DFT (r2SCAN) predicts that Sc6Sb2TeI6 [P-3m1] has a bulk modulus K of 19 GPa.

DFT (r2SCAN) predicts that AlIr3La2 [R-3m] has a bulk modulus K of 149 GPa.

r2SCAN+rVV10 predicts that BiAs [R3m] has a bulk modulus K of 46 GPa.

DFT (r2SCAN) gives LiCu3Re6Te3S8 [R-3c] a bulk modulus K of 43 GPa.

DFT (PBEsol) gives Nb3BaO6 [P-62m] a bulk modulus K of 126 GPa.

r2SCAN+rVV10 gives Cu3Ge5P6 [I-43m] a bulk modulus K of 82 GPa.

r2SCAN+rVV10 predicts that LuSbTe3 [R-3m] has a bulk modulus K of 28 GPa.

r2SCAN+rVV10 predicts that CH2B3N3 [Pmm2] has a bulk modulus K of 115 GPa.